zinc-blende GeSi in F-43m
functional: G0W0 from r²SCAN (with r²SCAN's spin-orbit coupling added)
calculated least direct gap by G0W0 with spin-orbit coupling: 2.89 eV
calculated excess of the least direct gap over the band gap by G0W0 with spin-orbit coupling: 1.73 eV